formula & system & functional & remark & result \\
\hline
bare TiO2 anatase (101) surface & Ta atom (bonded to 5 Cl, and to O of the surface) of intact adsorbed TaCl5, coverage = 0.86/nm2 & r2SCAN ΔSCF on r2SCAN+rVV10 geometries & its lab check passed, but had no case like this; its calibration, in a metal, may not carry over; less sure for a transition metal in a compound & core-level Ta 4f7/2 binding energy (from the vacuum level of the adsorbate-free surface, calibrated to one measured line) 32.25 eV \\
bare θ-TaN(0001), ending in Ta & surface Ta atom (bonded to 3 N, and to Cl and Hf of the adsorbate; level with the adsorbate-free surface's top heavy atom; one of 2 alike) beside reacted HfCl4 (split into Cl2Hf (on Ta) and 2 × Cl (on Ta)), coverage 1.12 per nm² & RPBE ΔSCF on r2SCAN+rVV10 geometries & its lab check passed, but had no case like this; the surface is metastable, as it has a lower form; its calibration, in a metal, may not carry over; other products may be lower & core-level Ta 4f7/2 binding energy (from the Fermi level, calibrated to one measured line) 22.41 eV \\
clean Ta(110) & surface Ta atom (bonded to 10 Ta, and to 2 C and W of the adsorbate; level with the adsorbate-free surface's top heavy atom) beside reacted W(CO)6 (split into C5O5W (on Ta) and CO (on Ta)), coverage = 0.81/nm2 & r2SCAN ΔSCF on r2SCAN+rVV10 geometries & its lab check passed, but had no case like this; other products may be lower & core-level Ta 4f7/2 binding energy (from the Fermi level, calibrated to one measured line) 22.08 eV; core-level Ta 4f7/2 binding-energy shift (relative to the substrate's own line) 0.51 eV; initial-state part of the Ta 4f7/2 shift (relative to the substrate's own line) 0.33 eV; final-state (screening) part of the Ta 4f7/2 shift (relative to the substrate's own line) 0.18 eV \\
germanium (100) surface (2×1) whose dimers each carry one hydrogen atom and one OH group, with all the groups on the same side of the row & Ta atom (in C8H24N4Ta; bonded to 4 N, and to O of the surface) of the adsorbed product of the step O-H* + Ta(NMe2)5 → O-Ta(NMe2)4* + HNMe2, coverage = 0.78/nm2 & HSE06 ΔSCF on r2SCAN+rVV10 geometries & its lab check passed, but had no case like this; its calibration, in a metal, may not carry over; the product may have lower forms; less sure for a transition metal in a compound & core-level Ta 4f7/2 binding energy (from the vacuum level of the adsorbate-free surface, calibrated to one measured line) 29.15 eV \\
hydroxylated monoclinic HfO2(-111), with 2.3 terminal OH and 2.3 bridging OH per nm² & Ta atom (in C6H19N3OTa; bonded to O and 3 N, and to 2 O of the surface) of the adsorbed product of the step O-Ta(NMe2)4* + H2O → O-Ta(NMe2)3(OH)* + HNMe2 (earlier: Ta(NMe2)5 binds at O-H and loses NMe2 as HNMe2), coverage 0.76 per nm² & r2SCAN ΔSCF on r2SCAN+rVV10 geometries & its lab check passed, but had no case like this; its calibration, in a metal, may not carry over; the product may have lower forms; less sure for a transition metal in a compound & core-level Ta 4f7/2 binding energy (from the vacuum level of the adsorbate-free surface, calibrated to one measured line) 30.62 eV \\
hydroxylated (0001) slab of hexagonal La2O3 (OH coverage: 10.0 nm⁻²) & Ta atom (in C6H19N3OTa; bonded to 3 N and O, and to 2 O of the surface) of the adsorbed product of the step O-Ta(NMe2)4* + H2O → O-Ta(NMe2)3(OH)* + HNMe2 (earlier: Ta(NMe2)5 binds at O-H and loses NMe2 as HNMe2), coverage = 0.83/nm2 & PBEsol ΔSCF on r2SCAN+rVV10 geometries & its lab check passed, but had no case like this; one of several forms of this termination; the surface is metastable, as it has a lower form; its calibration, in a metal, may not carry over; the product may have lower forms; a little less sure, as it converged slowly; less sure for a transition metal in a compound & core-level Ta 4f7/2 binding energy (from the vacuum level of the adsorbate-free surface, calibrated to one measured line) 27.96 eV \\
α-cristobalite SiO2(101) with 4.9 F per nm² & Ta atom (bonded to 5 Cl, and to F of the surface) of intact adsorbed TaCl5, coverage 0.61 per nm² & PBEsol ΔSCF on r2SCAN+rVV10 geometries & its lab check passed, but had no case like this; its calibration, in a metal, may not carry over; less sure for a transition metal in a compound & core-level Ta 4f7/2 binding energy (from the vacuum level of the adsorbate-free surface, calibrated to one measured line) 32.67 eV \\
bare CoSi2(111) slab whose topmost trilayer is Si–Co–Si & Ta atom (bonded to 5 F, and to Co and Si of the surface) of intact adsorbed TaF5, coverage = 0.91/nm2 & RPBE ΔSCF on r2SCAN+rVV10 geometries & its lab check passed, but had no case like this; partly dissociated, with a bond stretched by over 18%; its calibration, in a metal, may not carry over; less sure for a transition metal in a compound & core-level Ta 4f7/2 binding energy (from the Fermi level, calibrated to one measured line) 25.32 eV \\